Relaxed structures from a DFT study of Tc on In's site in In2O3 (Ia-3); on the In site with 6 O at a mean 2.18 Å

They can include metastable forms, forms that only their symmetry keeps from distorting, and reference structures, such as a clean host or a free molecule. Many lattices were held, and may come from another functional. Learned potentials proposed many of the starting structures, and made any amorphous part.

A supercell with the defect (63 In, 96 O and 1 Tc atoms, charge +1, net moment 3 μB), relaxed in HSE06:
160
Lattice="0 -10.157 -10.157 0 -10.157 10.157 -10.157 0 10.157" pbc="T T T"
In -2.185 -10.168 -7.617
O -0.971 -11.578 -6.462
O -1.413 -8.812 -6.09
In -2.544 -12.356 -5.081
In 0 -5.079 -5.078
O -1.42 -13.891 -4.112
O -3.652 -8.815 -4.118
O -4.111 -11.577 -3.734
O -1.347 -11.128 -3.678
O -0.969 -6.504 -3.741
In 0 -12.701 -2.885
In -2.199 -15.238 -2.545
In -2.884 -10.157 -2.543
In -2.195 -5.085 -2.545
In -0.011 -17.774 -2.185
In -5.081 -12.701 -2.199
O -3.734 -14.269 -1.42
O -6.463 -11.128 -1.421
O -1.345 -9.189 -1.424
O -0.971 -13.835 -1.347
O -4.109 -8.74 -1.348
O -0.959 -3.656 -1.349
O -1.422 -16.619 -0.971
O -3.678 -11.504 -0.971
O -1.417 -6.418 -0.97
In -0.005 -15.24 0.005
In -2.543 -13.041 0
In -7.617 -12.342 -0.011
In -5.083 -10.152 -0.005
In 0 -10.157 0
In -2.538 -7.962 -0.002
In -5.078 -5.079 0
In -2.531 -2.883 -0.021
Tc 0 0 0
O -1.327 -1.28 0.866
O -3.651 -16.583 0.974
O -1.424 -11.502 0.968
O -6.5 -8.808 0.959
O -3.653 -6.417 0.969
O -0.867 -18.987 1.28
O -4.117 -13.809 1.342
O -6.09 -11.57 1.345
O -8.877 -11.023 1.327
O -0.968 -8.733 1.345
O -4.098 -3.646 1.337
O -1.348 -14.267 1.417
O -3.738 -9.187 1.417
O -6.425 -6.047 1.426
O -1.345 -4.067 1.413
In -0.002 -12.695 2.195
In -5.072 -7.612 2.194
In -2.885 -15.231 2.542
In -2.195 -10.155 2.538
In -7.274 -10.136 2.531
In -2.882 -5.069 2.536
In -5.087 -12.694 2.883
In -10.136 -7.626 2.883
In 0 -7.614 2.885
In -5.083 -2.542 2.885
O -1.337 -16.216 3.646
O -4.106 -16.654 3.735
O -6.423 -14.263 3.66
O -9.182 -13.808 3.731
O -0.97 -11.574 3.738
O -3.74 -11.126 3.653
O -8.808 -9.198 3.657
O -6.048 -8.731 3.731
O -4.104 -6.496 3.733
O -1.342 -6.039 3.651
O -6.424 -4.105 3.661
O -3.731 -0.974 3.651
O -3.661 -13.891 4.105
O -6.511 -11.494 4.098
O -1.417 -8.809 4.11
O -8.732 -6.425 4.109
O -3.66 -3.734 4.106
In -2.537 -17.431 5.069
In -5.076 -15.233 5.081
In -7.615 -13.042 5.083
In -2.545 -12.352 5.072
In -10.152 -10.162 5.074
In -5.079 -10.157 5.078
In -0.005 -10.152 5.083
In -7.612 -7.962 5.085
In -2.542 -7.272 5.073
In -5.081 -5.081 5.075
In 0 -5.079 5.078
In -7.62 -2.883 5.088
In -5.079 0 5.079
O -1.425 -13.889 6.047
O -8.74 -11.505 6.047
O -6.497 -16.58 6.051
O -3.646 -8.82 6.058
O -6.496 -6.423 6.052
O -6.052 -13.818 6.424
O -4.109 -11.583 6.425
O -9.187 -8.74 6.419
O -0.974 -6.506 6.426
O -6.051 -3.66 6.422
O -6.427 -19.34 6.506
O -3.733 -16.21 6.496
O -8.815 -14.275 6.505
O -1.349 -11.116 6.5
O -6.417 -9.188 6.503
O -3.734 -6.051 6.497
O -8.82 -4.099 6.511
In -5.074 -17.772 7.272
In -0.021 -12.688 7.274
In -5.07 -7.62 7.274
In -7.274 -15.244 7.62
In -7.962 -10.159 7.619
In -2.883 -10.178 7.625
In -7.272 -5.084 7.615
In -5.085 -12.702 7.962
In -10.155 -7.619 7.962
O -8.811 -16.247 8.744
O -3.731 -14.266 8.731
O -6.419 -11.127 8.74
O -8.809 -6.047 8.74
O -6.059 -16.668 8.82
O -9.189 -11.581 8.812
O -1.279 -9.291 8.83
O -4.066 -8.744 8.812
O -6.039 -6.505 8.815
O -9.291 -1.327 8.877
O -6.504 -13.897 9.188
O -3.657 -11.506 9.198
O -8.734 -8.812 9.189
O -6.506 -3.73 9.183
O -8.83 -19.034 9.291
In -7.626 -17.431 10.178
In -7.619 -12.352 10.159
In -5.074 -10.162 10.162
In -2.54 -7.972 10.169
In -7.614 -7.273 10.157
In -10.152 -5.074 10.152
In -5.079 -5.078 10.157
O -8.739 -13.896 11.127
O -6.479 -8.81 11.128
O -8.735 -3.695 11.128
O -9.198 -16.658 11.506
O -6.047 -11.574 11.505
O -9.186 -6.479 11.504
O -8.812 -11.125 11.581
O -3.695 -9.186 11.578
O -6.423 -6.045 11.577
In -10.145 -2.54 12.342
In -5.076 -7.613 12.356
In -7.962 -15.229 12.702
In -7.273 -10.157 12.7
In -7.958 -5.076 12.701
O -8.81 -9.186 13.835
O -9.188 -13.81 13.898
O -6.046 -8.737 13.891
O -6.506 -11.499 14.275
O -8.737 -6.423 14.269
In -7.613 -7.958 15.238
O -8.744 -11.503 16.248
O -9.186 -8.736 16.619
In -7.972 -10.146 17.774
